Simulation summary

Ga₄Se₃S (No. 8) / HSE06@PBE / theoretical smallest valence-to-conduction band gap at the same k-point 1.898 eV
InGaS2, sheet / DFT-PBE / electron effective mass m* 0.22 m_0
Hf₈C₅ (No. 166), (0001) in-plane biaxial strain of -2% / DFT-r2SCAN / lattice strain perpendicular to the (0001) planes 1.095 %
AlZnMn₂ (No. 123) / PET-OMat-S (machine-learned potential) / cell volume per atom 13.4 Å³/atom
Y₄LaN₅ (No. 166), (0001) in-plane biaxial strain of +1% / vdW-DF-cx / theoretical smallest valence-to-conduction band gap at the same k-point 0.438 eV
As₄Se₃S₃, nanosheet, +1% uniaxial strain along the shortest lattice vector / GLLB-SC / hole effective mass (harmonic mean over directions) 0.559 m_0
Zr₂PbBaO₆ (No. 25) / DFT-PBEsol / E_f -2.98 eV per atom
TiHfS₄ (No. 119) / PET-OMat-S (machine-learned potential) (remark: without LO-TO splitting) / highest Γ-point phonon frequency 342 cm-1
Al₃ScN₄ (No. 156) / GW (G0W0@PBE) / theoretical bandgap 4.45 eV
HfZr2N3 (Cmmm) / PET-OMat-S (machine-learned potential) / Voigt–Reuss–Hill shear modulus 131.7 GPa / E_VRH 334.9 GPa / maximum phonon frequency at Γ (simulation cell) 486.5 cm-1 / energy difference ΔE with respect to the Cmcm ordered configuration 2.154 meV atom⁻¹ / isotropic Poisson ratio (VRH) 0.271 / longitudinal sound velocity v_l (polycrystalline) 6.712 km/s
BiHgCa (No. 216) / PET-MAD-S 1.6 (machine-learned potential) (remark: without LO-TO splitting) / highest Γ-point phonon frequency 133 cm-1
SnSi₃ (No. 115) / AM05 / Voigt–Reuss–Hill shear modulus 46.92 GPa / E_VRH 116.1 GPa / elastic tensor component C11 142.9 GPa / elastic tensor component C12 27.65 GPa / elastic tensor component C13 50.01 GPa
NbSiO₄ (No. 119) / DFT (LDA) / crystallographic density D_x 4.786 g/cm3 / average nearest-neighbor distance ⟨d_NN⟩ 1.808 angstrom / length of lattice vector a 3.635 angstrom / unit-cell edge length c 9.717 angstrom / average of the 6 shortest interatomic distances from the Si site 1.808 angstrom
Ca2BiTaO6 (I4/m) / DFT (LDA) / hole effective mass (harmonic mean over directions) 0.462 m_0
HfSi₅N₈ (No. 82) / DFT-HSE06 / theoretical smallest valence-to-conduction band gap at the same k-point 4.726 eV
Ti₃SeS₂ (No. 8), uniaxial strain ∥ [100]: +0.8% / DFT-PBEsol (remark: doubtful) / electronic DOS in a window of about ±0.2 eV centered on the Fermi energy 0.188 states/eV per atom